a tunnelling model on HSE06+SOC gives an amorphous Ti0.50Si0.50 contact on Si (wide sample 4) with Sb in place of the Si atom at site 1 in the film (adjacent to 2 Ti and 4 Si) a log10 of the specific contact resistivity in Ω·cm² of -9.18.

a tunnelling model on r²SCAN (VASP, relaxed) gives S in a void of the film (site 1, with 2 Ti and 3 Si as neighbours) at a contact of amorphous Ti0.50Si0.50 on Si, sample 23 a log10 of the specific contact resistivity in Ω·cm² of -9.21.

a tunnelling model on r²SCAN (VASP, relaxed) predicts that the P-on-Si substitution with 6 Ti and 1 Si neighbours in the film of the a-Ti0.50Si0.50-on-Si contact (site 13, sample 8) has a log10 of the specific contact resistivity in Ω·cm² of -9.18.

a tunnelling model on r²SCAN (VASP, relaxed, k points: 4, spin orbit: False) predicts that Sb for Si in plane 1 (site 1, with 1 Ni and 3 Si as neighbours) at a contact of amorphous Ni0.50Si0.50 on Si, sample 4 has a log10 of the specific contact resistivity in Ω·cm² of -9.11.

a tunnelling model on r²SCAN (VASP, relaxed, spin orbit: False) gives In_Si at the a-Ti0.50Si0.50/Si contact (sample 3, plane 2, site 4, neighbours: 2 Ti, 4 Si) a log10 of the specific contact resistivity in Ω·cm² of -8.61.

a tunnelling model on HSE06+SOC gives sulfur in place of germanium at site 6, coordinated to 7 Ti and 2 Si, inside the amorphous Ti0.62(Si,Ge)0.38 layer contacting the Si0.5Ge0.5 substrate (sample 4) a log10 of the specific contact resistivity in Ω·cm² of -8.69.

a tunnelling model on r²SCAN (VASP, relaxed) predicts that Si0.5Ge0.5 contacted by amorphous Ti0.50(Si,Ge)0.50 (wide sample 9) with Ga in place of Ge at site 5 of plane 2 (neighboring atoms: 3 Ge, 1 Si) has a log10 of the specific contact resistivity in Ω·cm² of -9.21.

a tunnelling model on r²SCAN (VASP, relaxed) gives the B-doped a-Ti0.50Si0.50/Si contact (sample 14, dopant on Si site 4 in plane 3, with 4 Si neighbors) a log10 of the specific contact resistivity in Ω·cm² of -9.10.

a tunnelling model on HSE06+SOC gives As_Si at the a-Ti0.50Si0.50/Si contact (sample 11, plane 2, site 1, neighbours: 1 Ti, 4 Si) a log10 of the specific contact resistivity in Ω·cm² of -9.20.

a tunnelling model on HSE06 (our DFT code, unrelaxed) gives P substituting for Ge in plane 3 (site 4, 3 Ge and 1 Si neighbors) at the a-Ti0.50(Si,Ge)0.50/Si0.5Ge0.5 interface, sample 4 a log10 of the specific contact resistivity in Ω·cm² of -9.31.

a tunnelling model on r²SCAN (VASP, relaxed) gives Al_Si at the a-Ti0.62Si0.38/Si contact (sample 2, plane 1, site 2, neighbours: 3 Ti, 4 Si) a log10 of the specific contact resistivity in Ω·cm² of -8.98.

a tunnelling model on r²SCAN (VASP, relaxed) predicts that arsenic substituted for silicon at site 1 (next to 1 Ge and 3 Si) in atomic plane 5 of wide sample 2 of an amorphous Ti0.50(Si,Ge)0.50 contact on Si0.5Ge0.5 has a log10 of the specific contact resistivity in Ω·cm² of -9.27.